First-principles data

1. Li$_{2}$SiS$_{3}$(110) surface (space group #9), differently terminated: r2SCAN+rVV10 surface energy 0.6 J/m^2
2. Ta$_{2}$AlC MAX phase(10$\bar{1}$1) surface: DFT (r2SCAN) surface energy 2.5 J/m^2
3. Mn3Sn2 (space group Pnma), (102) surface: DFT (r2SCAN) surface energy 1.0 J/m^2
4. Er$_{3}$Ni$_{6}$Sn$_{5}$(031) surface (space group #71), NM calculation: DFT (r2SCAN) surface energy 1.2 J/m^2
5. CdGaSbTe(100) surface (space group #29): r2SCAN+rVV10 surface energy 0.5 J/m^2
6. La$_{2}$Sc$_{2}$O(001) surface (space group #123): DFT (r2SCAN) surface energy 1.1 J/m^2
7. Mn$_{3}$Os$_{13}$(211) surface (space group #38): DFT (r2SCAN) surface energy 3.1 J/m^2
8. ordered Ag$_{2}$Te$_{2.5}$S$_{0.5}$(101) surface (space group #59): DFT (r2SCAN) surface energy 0.2 J/m^2
9. ordered Mg$_{0.75}$Cd$_{0.25}$Se(110) surface (space group #215): DFT (r2SCAN) surface energy 0.5 J/m^2
10. MnFe8 (space group R-3), (01-12) surface: DFT (r2SCAN) surface energy 2.4 J/m^2
11. UAl(130) surface (space group #63): DFT (r2SCAN) surface energy 1.4 J/m^2
12. BeSnAsP(021) surface (space group #9): r2SCAN+rVV10 surface energy 1.1 J/m^2
13. Zn$_{3}$MnSe$_{4}$(110) surface (space group #215): r2SCAN+rVV10 surface energy 0.6 J/m^2
14. Be$_{2}$PbSiAs$_{4}$(211) surface (space group #82): DFT (r2SCAN) surface energy 0.8 J/m^2
15. MgNb$_{2}$N$_{3}$(21$\bar{3}$0) surface (space group #193): DFT (r2SCAN) surface energy 2.5 J/m^2
16. HfTe$_{4}$(001) surface (space group #11): DFT (r2SCAN) surface energy 0.0 J/m^2
17. Ba$_{3}$Al$_{10}$TiO$_{20}$(310) surface (space group #12): DFT (r2SCAN) (remark: perhaps lowered by a distortion) surface energy 1.5 J/m^2
18. ordered Mg$_{0.5}$Zn$_{0.5}$Te(110) surface (space group #122): r2SCAN+rVV10 surface energy 0.5 J/m^2
19. cubic Cs2NaSbCl6(311) slab: r2SCAN+rVV10 surface energy 0.3 J/m^2
20. ordered CuInSe$_{1.5}$S$_{0.5}$(30$\bar{1}$) surface (space group #5): r2SCAN+rVV10 surface energy 0.6 J/m^2
21. LuPd2Si (space group Pnma), (100) surface: DFT (r2SCAN) surface energy 1.7 J/m^2
22. ordered Mg$_{0.5}$Zn$_{0.5}$Te$_{0.5}$Se$_{0.5}$(01$\bar{1}$8) surface (space group #160): DFT (r2SCAN) surface energy 0.4 J/m^2
23. Ca$_{5}$Au$_{2}$N$_{4}$(100) surface (space group #130): DFT (r2SCAN) surface energy 0.8 J/m^2
24. YGa$_{3}$(0001) surface (space group #194): DFT (r2SCAN) surface energy 1.2 J/m^2
25. TiPtSi(210) surface (space group #62): DFT (r2SCAN) surface energy 1.9 J/m^2
26. LiScGeO4 (space group Pnma), (010) surface: r2SCAN+U surface energy 1.1 J/m^2
27. 6H-perovskite LiBa$_{3}$Ir$_{2}$O$_{9}$(10$\bar{1}$0) surface: DFT (r2SCAN) surface energy 0.6 J/m^2
28. LiGe$_{3}$SbTe$_{5}$(0001) surface (space group #160): DFT (r2SCAN) (remark: may be polar) surface energy 0.4 J/m^2
29. ZnAlSbTe(001) surface (space group #25): DFT (r2SCAN) (remark: may be polar) surface energy 0.6 J/m^2
30. Cs$_{2}$PSe$_{5}$(201) surface (space group #2): r2SCAN+rVV10 surface energy 0.2 J/m^2
31. Sc$_{3}$Se$_{2}$S$_{2}$(101) surface (space group #12): r2SCAN+rVV10 surface energy 0.7 J/m^2
32. Cs2Te3 (space group Cmc21), (201) surface: r2SCAN+rVV10 surface energy 0.3 J/m^2